Simulation summary

crystal  case  theory  result
protonolysis reaction RuF5(g) + CH3OH(g) → Ru(CH3O)F4(g) + HF(g)  -  ωB97X-D3(BJ)  Ru–O internuclear separation for the new bond in the first-listed product 1.79 Å; MBO of the newly formed Ru–O bond in product 1 1.19; first product's Hirshfeld charge on ruthenium 0.96 e; H-F bond length in the second product (bond formed by the reaction) 0.93 Å; Mayer bond index for the H-F bond formed in the second product 0.97
intermediate of the gas-phase ligand exchange Ru(acac)3 + BH3 → RuH(acac)2 + BH2OC(CH3)(CHC(CH3)(O))  doublet, with both the old and the new bonds; acac: acetylacetonate  ωB97X-D3(BJ)  length of the Ru–O bond that is cleaved in the reaction 2.02 Å; Mayer bond order (MBO) of the Ru–O bond cleaved during the reaction 0.49; length of the B–H bond that is cleaved in the reaction 1.30 Å; Mayer bond order (MBO) of the B–H bond cleaved during the reaction 0.56; r_Ru–H (bond formed during the reaction) 1.68 Å; ruthenium-hydrogen bond order from Mayer analysis for the bond that the reaction forms 0.43
gas-phase reaction Ru(dmpd)2 + C6H5OH → Ru(OC6H5)(dmpd) + Hdmpd  second reactant: a molecular model of a phenolic hydroxyl; surface modeled: an oxidised carbon mask, or a resist; Hdmpd: 2,4-dimethyl-1,3-pentadiene, dmpd: 2,4-dimethylpentadienyl  ωB97X-D3(BJ)  Ru–O internuclear separation for the new bond in the first-listed product 1.89 Å; MBO of the newly formed Ru–O bond in product 1 0.65; first product's Hirshfeld charge on ruthenium 0.44 e; H-C bond length in the second product (bond formed by the reaction) 1.10 Å; Mayer bond index for the H-C bond formed in the second product 0.96